Simulation summary

According to a learned potential (on structures that it relaxed and DFT didn't), cubic Ca2Si (ion: Ca, by: vacancy, directions: 3) has a 3D percolation barrier for calcium vacancy hopping, computed with a machine-learning force field (MLFF) of 0.46 eV.